orthorhombic AgF2HI2K2(151) slab in C222_1, orthorhombic by r²SCAN+rVV10 => surface energy σ 0.3 J m-2
Ca6RhCu5As6 in P-62m, (10-12) surface by r2SCAN => surface energy σ 1.0 J m-2
orthorhombic BaMg2O3(011) slab in Immm, orthorhombic by r2SCAN => surface energy σ 1.0 J m-2
tetragonal AlKTe2(211) slab in I-42d, tetragonal by r²SCAN+rVV10 => surface energy σ 0.4 J m-2
orthorhombic Au2Ca5Pb4(401) slab in Pbam, orthorhombic by r2SCAN => surface energy σ 0.7 J m-2
orthorhombic CaAl2S4 (calcium thioaluminate) in Pnma, orthorhombic, (010)-oriented surface by r2SCAN => surface energy σ 0.6 J m-2
TeSe5 in C2, (20-1) surface by r²SCAN+rVV10 => surface energy σ 0.2 J m-2
LiCrTe2 in P-3m1, (10-12) surface by r2SCAN => surface energy σ 0.4 J m-2